bare c-TaN(100) (distorted), reaction MoOF4 → MoF4* + O*, 10 Pa gas pressure, 1.54 nm² cell / transition-state theory on optB88-vdW//r²SCAN+rVV10 (remark: r2SCAN+rVV10 missed its lab check on sticking probabilities; a lower path may exist; a structure isn't fully relaxed; its electronic state is in doubt; other bonds change too; the ideal slab's distortion is peculiar to this cell) / log10 of the rate constant of the reverse reaction in s⁻¹ at 250 °C: -4.6
amorphous SiO2 with 4.1 OH per nm², carrying the product of O-H* + Mo(MeCp)(CO)2(NO) → O-Mo(CO)2(NO)* + MeCpH, reaction Mo(CO)2(NO)* + H2 → MoH(CO)2(NO)* + H* (with that H on an atom that held the fragment), 1.45 nm² cell, gas at 10 Pa / transition-state theory on rev-vdW-DF2//r²SCAN+rVV10 (remark: not checked against measurements; one patch of a glass that a learned potential made; the product can fall back, so it assumes a further step that takes 1 s; the slab has a lower form; with estimated vibrations) / lg(r_net / s⁻¹) per site, competing pathways excluded, T = 150 °C: -19.6 / lg(r_net / s⁻¹) per site, competing pathways excluded, T = 250 °C: -17.9 / lg(r_net / s⁻¹) per site, competing pathways excluded, T = 350 °C: -16.7 / lg(r_net / s⁻¹) per site, competing pathways excluded, T = 450 °C: -15.9